Simulation summary

RhAl (Pm$\bar{3}$m), interstitial rhodium (Rh$_{\mathrm{i}}$), Rh-Rh dumbbell on the Rh site, approximately along ⟨101⟩ by r2SCAN → relaxation volume V$_{rel}$ calculated with a supercell of 108 lattice sites 28.3 Å^3, Bader net charge of the rhodium interstitial -1.73 e
the reaction Ti(CH3CH(CH3)O)4(g) + 2 SiH4(g) → TiSi2(s) + 4 CH3C(CH3)O(g) + 6 H2(g) by RPBE//rev-vdW-DF2 (remark: this method missed its lab check, putting depositions too far uphill) → ΔE$_{el}$ for the reaction 4.39 eV, reaction free energy at 200 °C with each gas at 1 bar -1.10 eV, reaction free energy at 300 °C with each gas at 1 bar -2.07 eV, reaction free energy at 400 °C with each gas at 1 bar -3.05 eV
amorphous InGaZnO4 of low density (4.75 g/cm³), O atom (bonded to 3 In at 2.07 to 2.16 Å), defect-free, quenched sample 8 by r2SCAN (remark: such values missed their lab check; a learned potential made the glass) → C_Q (e²qQ/h) of ¹⁷O 3.97 MHz, asymmetry parameter of the nuclear quadrupole interaction 0.42
WSi$_{2}$ (I4/mmm), neutral silicon vacancy (VSi), chemical-potential range limited by precipitation of the pure elements or by vacancies forming spontaneously, without other compounds as competing phases by RPBE on r²SCAN geometries (remark: not checked against measurements; may not be converged with the cell's size) → E$_{f}$ (W-rich) 1.35 eV, E$_{f}$ (Si-rich) 1.80 eV
O vacancy with added H near the interface of SiO2 on Si(001) (model 2), at a depth of 0.8 Å in the Si from interface 1 by HSE06 (remark: one site in one model; the passivant doesn't stay bonded at the defect; includes a wider rearrangement of the stack; not checked against measurements) → ΔE$_{rxn}$ for passivation (ref. molecular H$_{2}$, E$_{F}$ at Si midgap, neg. = exothermic) 0.55 eV
fourth transition state in the aqueous cleavage of the Si-N bond of Si(NH2)2F-NHSiH3 (a cluster model of silicon nitride) by water (helped by H2SO4), 3 further explicit waters, etchant at 1 mol/L, its parts already together, associative path; at this point: H transfer by B3LYP-D4/C-PCM → d(Si–N) for the bond to the leaving group 1.767 Å, unsigned wavenumber of the imaginary mode 530 1/cm
gaseous Sr(OH)2 by PBE0-D3(BJ) → permanent dipole moment 3.21 D, orbital energy of the HOMO -6.85 eV, theoretical frontier orbital energy gap 5.63 eV, zero-point vibrational correction 63.9 kJ/mol, standard-state entropy at 298 K 300 J/(mol K), harmonic wavenumber of the strongest infrared band 505 1/cm
B2 NiAl (Pm-3m), In on Al's site by PBEsol (remark: not checked against measurements) → formation energy relative to the unstrained crystal at -1.5% hydrostatic volume strain 114 meV, formation energy relative to the unstrained crystal at +1.5% hydrostatic volume strain -109 meV, formation energy shift under -2% in-plane biaxial strain on (001) 106 meV, formation energy shift under +2% in-plane biaxial strain on (001) -100 meV, change in defect formation energy at -1% strain under uniaxial stress along [100] 16 meV, change in defect formation energy at +1% strain under uniaxial stress along [100] -16 meV